First-principles data

Within rev-vdW-DF2, V_Sb^0 (site 3 of 5) in BiSb5Te9 (space group No. 156) (45-atom cell) (remark: doubtful) is found to have a net magnetic moment of the simulation cell (spin only) of 0.009 μ_B and a highest spin moment of any atom of 0.001 μ_B.